Q: What does SevenNet-0 (machine-learned potential) give for Fe5Al2 (space group R-3m)?
A: The lowest optical phonon at the zone centre (negative if imaginary) is 134.4 cm⁻¹.

Q: What does DFT (LDA) give for InB3As4 (space group P-4m2)?
A: The lowest optical phonon at the zone centre (negative if imaginary) is 49.82 cm⁻¹.

Task: estimate the DD-RSH-CAM result for MgZnSeS (space group Cc).
Answer: theoretical band gap 4.10 eV

Q: What does DFT (r2SCAN) give for Hf2TiGeC4 (space group P3m1)?
A: The mean electron mass is 0.53 m_e.

Task: estimate the HSE03 result for Au8Sn (space group I4/mmm) (remark: doubtful).
Answer: density of states within about 0.2 eV of the Fermi level 0.234 states/eV per atom

Task: estimate the hybrid DFT (HSE06) result for InPO4 (space group Cmmm).
Answer: longest distance from P to its first shell of neighbours 1.816 Å

Q: What does DFT (r2SCAN) give for Zn3Ge3P3Sb2As (space group Cm)?
A: The mean distance from As to its 4 nearest neighbours is 2.549 Å and the mean distance from Sb to its 4 nearest neighbours is 2.681 Å.

Q: What does GFN1-xTB (tight binding) give for Si2GeSn (space group Cm) (-0.5% [010] uniaxial strain)?
A: The volume is 24.3 Å³/atom.